compound & symmetry & system & functional & remark & substitution energy [eV] \\
\hline
Ca2O4Sn & Pbam & Au_Sn center, 1 of 4 replaced & DFT-PBEsol & - & 5.54 \\
As3Ra & C2/m & Cs_Ra center, 1 of 8 replaced & DFT-PBEsol & - & 1.34 \\
Mo3Se8Ta & P-6m2 & Br_Se center (site 4 of 4), 1 of 24 replaced & rev-vdW-DF2 & - & 0.86 \\
CGaMo2 MAX phase & P63/mmc & Co_Mo center, 1 of 16 replaced & DFT-r2SCAN & - & 0.75 \\
Al2MgO4 spinel & Fd-3m & Cu_Mg center, 1 of 8 replaced & DFT-HSE06 & doubtful: it includes the strain energy of another functional's geometry & 4.85 \\
Cr3Si-type Mo3Si & - & Sn_Si center, 1 of 8 replaced & SCAN+rVV10 & doubtful: it includes the strain energy of another functional's geometry & 1.55 \\
B4UW & Cmmm & Zr_U center, 1 of 4 replaced & DFT (LDA) & doubtful: it includes the strain energy of another functional's geometry & -0.81 \\
ordered Hf0.5Zr1.5N & Cmmm & Nb_Hf center, 1 of 4 replaced & r²SCAN+SOC & - & 0.57 \\
CInSc3 & R-3m & B_C center, 1 of 7 replaced & OFR2 & doubtful: it includes the strain energy of another functional's geometry & 1.79 \\
Li4Ca2MgSi2N6 & C2/m & In substituting for Si, 1 in 4 & vdW-DF-cx & doubtful: it includes the strain energy of another functional's geometry & 5.85 \\
PdIn & Pm-3m & Al substituting for In, 1 in 16 & DFT-r2SCAN & - & -0.44 \\
CoGeTi & P31m & Ru_Ge center (next to 3 Co and 6 Ti), 1 of 9 replaced & DFT-r2SCAN & doubtful: the reference from which the result counts may be unsound & 1.42 \\
L12 MnNi3 & Pm-3m & Ir_Ni center, 1 of 24 replaced & MS-PBEl & doubtful: it includes the strain energy of another functional's geometry & 0.12 \\
Cr2HfN5Nb2 & R3m & Mo_Cr center (site 1 of 2), 1 of 8 replaced & vdW-DF-cx & doubtful: it includes the strain energy of another functional's geometry & -0.20 \\
CdSSe2Zn2 & I-4m2 & Br_Se center, 1 of 10 replaced & DFT-r2SCAN & - & 1.35 \\
MgHf2Ni9 & P4/mmm & W substituting for Hf, 1 in 8 & MACE-MPA-0 (machine-learned potential) & - & 1.69 \\
gamma′-AlPt3 & - & Pb_Al center, 1 of 8 replaced & r²SCAN+SOC & doubtful: it includes the strain energy of another functional's geometry & 2.75 \\
Cd3PCl3 & Pm & Al substituting for Cd (site 2 of 3), 1 in 12 & AM05 & doubtful: it includes the strain energy of another functional's geometry & 0.33 \\
HfRu3Sc2 & P-3m1 & Ni_Ru center (next to 1 Hf and 7 Sc), 1 of 18 replaced & r²SCAN+rVV10 & - & -0.11 \\
CdCu2S3SeSi & Cm & As_S center (site 1 of 2), 1 of 12 replaced & DFT-PBEsol & - & 1.72 \\
orthorhombic O3PbZr & - & Sb_Pb center (8-fold site), 1 of 8 replaced & r²SCAN+rVV10 & - & 2.18 \\
AuCo4Ti & F-43m & Nb_Ti center, 1 of 4 replaced & MACE-MPA-0 (machine-learned potential) & - & 0.42 \\
BGe2Hf6 & P31m & Sc_Hf center (14-fold site), 1 of 18 replaced & DFT-r2SCAN & - & 0.36 \\
AgBiZn & C2/m & Cu_Zn center, 1 of 8 replaced & r²SCAN+SOC & doubtful: it includes the strain energy of another functional's geometry & 0.15 \\